| compound | space group | method | mean atomic volume [Å3/atom] |
|---|---|---|---|
| Al20Si4P15 | No. 51 | GGA-PBEsol | 20.6 |
| Ga4As2O11 | No. 14 | r²SCAN | 12.5 |